Calculated properties

| crystal | system | method | remark | result |
|---|---|---|---|---|
| Si(100)-(2×1) passivated with one F per dimer atom (two per dimer) | etch step (*Si)2(*SiF)SiF + H(g) → (*Si)(*SiF)SiHF + *Si• (H• breaking the Si-Si back bond), periodic surface cell, 1.18 nm² in area | r2SCAN+rVV10 | this method missed its lab check on barriers; no saddle was found; semilocal DFT tends to lower or remove radicals' barriers | E$_{TS}$ − E$_{IS}$ 0.00 eV |
| amorphous SiO$_{2}$ with 4.1 OH/nm² | reaction O-H* + Si(OMe)4 → O-Si(OMe)3* + MeOH (first ligand exchange), slab model with a 1.45 nm² lateral cell | ωB97M-V//r2SCAN+rVV10 with a CCSD(T) cluster correction | r2SCAN+rVV10 missed its lab check on barriers; a higher saddle may lie on the way; one patch of a glass that a learned potential made | activation barrier relative to the adsorbed state 1.52 eV; relative energy of the transition state (zero = separated reactants) 0.24 eV; reverse activation barrier measured from the adsorbed final state 1.14 eV |
| Cu(111) (clean surface) | reaction C2H5S* → C2H5* + S* at a full inhibitor layer of ethanethiol (bound by EtSH → C2H5S* + ½ H2; 6.1 per nm²), 1.48 nm² of surface per supercell | optB88-vdW//r2SCAN+rVV10 | r2SCAN+rVV10 missed its lab check on layers' densities and losses; a higher saddle may lie on the way; a surface atom is also pulled from its site | energy barrier 1.04 eV |
| amorphous Si$_{2}$N$_{2}$O functionalized with NH$_{2}$ at 1.7/nm², OH at 3.4/nm² and NH at 3.4/nm² | reaction N-H* + HfCp(NMe2)3 → N-Hf(C5H5)(NMe2)2* + HNMe2 (HfCp(NMe2)3 = (cyclopentadienyl)tris(dimethylamido)hafnium), 1.18 nm² of surface per supercell | r2SCAN+rVV10 | this method missed its lab check on barriers; a lower path may exist; its edge-sharing tetrahedra may be unusually reactive; one patch of a glass that a learned potential made; the slab has a lower form | activation energy from the adsorbed state 0.61 eV; ΔE$_{TS}$ (vs. separated reactants) -0.40 eV |
| clean germanium (001) surface with a 2×1 reconstruction | reaction P (adatom) + Ge (top layer) → P (top layer) + Ge (adatom) (an adatom's exchange into the top layer), slab model with a 2.56 nm² lateral cell | rev-vdW-DF2//r2SCAN+rVV10 | not checked against measurements | energy barrier 0.47 eV; reverse reaction barrier 0.72 eV |
| GaN(0001), with OH on three in four of the top Ga atoms and H2O on the rest | reaction O-H* + HfCl4 → O-HfCl3* + HCl (first ligand exchange), slab model with a 1.05 nm² lateral cell | RPBE//r2SCAN+rVV10 | r2SCAN+rVV10 missed its lab check on barriers; other bonds change too; the polar slab has an unscreened field | activation barrier relative to the adsorbed state 0.91 eV; relative energy of the transition state (zero = separated reactants) 0.78 eV; reverse activation barrier measured from the adsorbed final state 0.94 eV |
| clean Si0.75Ge0.25(001)-2×1, strained to the lattice of Si (−1.0%) | reaction BH3(g) → BH2* + H* (dissociative adsorption; BH2 goes to the Ge atom and H to the Si atom) at the two atoms of one dimer (bare Si and bare Ge), 2.36 nm² cell | RPBE//r2SCAN+rVV10 | r2SCAN+rVV10 missed its lab check on barriers; one random arrangement of the alloy | activation barrier relative to the adsorbed state 0.15 eV; relative energy of the transition state (zero = separated reactants) -1.11 eV |
| W(110) (clean surface) | reaction Hf(NMe2)4 → Hf(NMe2)3* + NMe2* (Hf(NMe2)4 = tetrakis(dimethylamido)hafnium) at a full inhibitor layer of (diethylamino)trimethylsilane (bound by SiMe3(NEt2) → SiC7H18N* + ½ H2; 2.0 per nm²), 1.48 nm² of surface per supercell | rev-vdW-DF2//r2SCAN+rVV10 | not checked against measurements; an unconfirmed saddle; its electronic state is in doubt; other bonds change too; the inhibitors move aside, over an unknown barrier | activation energy from the adsorbed state 2.23 eV |
| hydrogenated amorphous silicon carbonitride (SiCN:H) with 21% H (modelled as Si46N32C26H28) | reaction Si-H + H2O → Si-OH + H2 of one molecule with one Si-H bond, at one 1.46 Å bond picked as typical, with the attacked Si bonded to 1 H and 3 N, and the leaving H to 1 Si | rev-vdW-DF2 on r2SCAN+rVV10 geometries | barely checked against measurements; the glass is a bond-switching model; other bonds change too; this glass's gap and easiest reactions may be those of defects; probably about 0.2 eV too low, to judge by coupled cluster on molecules | activation energy E$_{a}$ from the lowest-energy pre-reaction state at the bond 1.95 eV |
| wurtzite-phase ZnO (10$\bar{1}$0) surface without adsorbates | etch step PF3(g) → F (on 2 Zn) + PF2 (on 1 O and 1 Zn) (PF3 breaking its P-F bond), simulation box with 1.34 nm² in-plane area | rev-vdW-DF2//r2SCAN+rVV10 | not checked against measurements; the path starts from an adduct; the saddle covers only a later part of the step | reaction barrier relative to the initial structure of the pathway 0.05 eV; transition state energy E$_{TS}$ referenced to the free reactants -1.31 eV |
| amorphous Ta$_{2}$O$_{5}$ with 4.7 OH/nm² | reaction O-H* + Hf(MeCp)2Me(OMe) → O-Hf(MeCp)2(OMe)* + CH4 (Hf(MeCp)2Me(OMe) = methoxo(methyl)bis(methylcyclopentadienyl)hafnium), 1.27 nm² of surface per supercell | optB88-vdW//r2SCAN+rVV10 | r2SCAN+rVV10 missed its lab check on barriers; one patch of a glass that a learned potential made; the adsorbed molecule has a nearly broken bond; the slab has a lower form | activation energy from the adsorbed state 0.59 eV |
| (0001)-oriented β-Si$_{3}$N$_{4}$ covered by OH and NH species at respective areal densities of 6.0 and 6.0 per nm² | etch step (*N)2(*NH)SiF + HF(g) → (*N)(*NH)SiF2 + *NH (HF breaking the Si-N back bond (to *N)), simulation box with 1.50 nm² in-plane area | HSE06-D3(BJ)//r2SCAN+rVV10 with a CCSD(T) cluster correction | r2SCAN+rVV10 missed its lab check on barriers; the saddle may be that of another motion; the surface is metastable, as it has a lower form | activation barrier relative to the adsorbed reactants 1.35 eV; transition state energy E$_{TS}$ referenced to the free reactants 0.91 eV; activation energy of the reverse reaction 0.64 eV |
| Si0.5Ge0.5(100)-(2×1), with one Cl on each dimer atom | etch step (*Si)2(*SiCl)GeCl → the surface without it + GeCl2(g) (GeCl2 leaving, with its neighbour's Cl), at a site where one Ge atom starts bonded to Cl at 2.16, Si at 2.40, Si at 2.41, Si at 2.46 Å, 1.22 nm² cell | rev-vdW-DF2//r2SCAN+rVV10 | r2SCAN+rVV10 missed its lab check on barriers; for the first to leave a perfect terrace; one random arrangement of the alloy; other bonds change too; the products lie above the transition state; the saddle covers only part of the step; the saddle may be that of another motion | reaction barrier 3.20 eV; overall barrier height with desorption, max(E$_{j}$ − E$_{i}$) for state j after state i 3.60 eV |
| TiN(111), with a full layer of NH in the places of the next N | reaction N-H* + RuO4 → N* and (RuO4·H)*, 0.93 nm² cell | r2SCAN+rVV10 | this method missed its lab check on barriers; a structure isn't fully relaxed; includes a rearrangement of the surface | activation energy from the adsorbed state 0.47 eV |
| clean (110) surface of Mo | reaction Cu(acac)2 → Cu(acac)* + acac* (dissociative adsorption), slab model with a 1.12 nm² lateral cell | RPBE//r2SCAN+rVV10 | r2SCAN+rVV10 missed its lab check on barriers; a higher saddle may lie on the way; a lower path may exist; crowded by its periodic images; the saddle covers only a later part of the step; the saddle may be that of another motion | E$_{a}$ from the start of the path 0.07 eV; relative energy of the transition state (zero = separated reactants) -1.31 eV; reverse reaction barrier 0.57 eV |
| hydrogen-passivated silicon (001) 2×1 surface with one buried P atom just under the reaction site | reaction PH3(g) + H* → PH2* + H2(g) (exchange with a surface group; the two bonds swap partners) at a surface Si atom, slab model with a 2.36 nm² lateral cell | rev-vdW-DF2//r2SCAN+rVV10 | not checked against measurements | activation barrier relative to the adsorbed state 1.86 eV; relative energy of the transition state (zero = separated reactants) 1.64 eV; reverse activation barrier measured from the adsorbed final state 1.99 eV; overall kinetic barrier for reaction and desorption (largest cumulative climb between any state and a later one) 1.86 eV |